OH-covered Cu2O(100) (5.6 bridging OH per nm²), a model for native Cu oxide, MoCl5 adsorbed on a full inhibitor layer of acetylacetone (enol) (bound by Hacac + OH* → C5H7O2* + H2O; 2.8 per nm²), less one molecule per cell,, 1.43 nm² surface unit cell by r²SCAN+rVV10 → nearest-neighbor distance from the molecule's Cl to surface Cu 2.58 Å, nearest-neighbor distance from the molecule's Mo to surface O 2.22 Å, precursor Mo height above the top non-hydrogen atom of the undisturbed layer -1.1 Å, net Bader charge of the adsorbed molecule -1.01 e
bare Cu(111), HfCl4 adsorbed on a full inhibitor layer of methanesulfonic acid (bound by MeSO3H → CH3SO3* + ½ H2; 5.4 per nm²), less one molecule per cell,, 1.48 nm² cell by r²SCAN+rVV10 (remark: the inhibitors move aside, over an unknown barrier; the reference layer relaxed to a lower form) → nearest-neighbor distance from the molecule's Cl to surface Cu 2.43 Å, closest approach of the molecule's Hf to any inhibitor O atom 2.10 Å, precursor Hf height above the top non-hydrogen atom of the undisturbed layer 0.2 Å, net Bader charge of the adsorbed molecule 0.02 e